[PBEsol] YAl3O6, thin film exposing the (100) face, thickness t ≈ 10 Å (ordered-cell indices), Lu substitution at the outermost Al sites: mean distance to the nearest neighbour = 1.882 Å, height between the outermost atoms = 9.567 Å, distance from a replaced site to the nearest atom of the rest of the film = 1.921 Å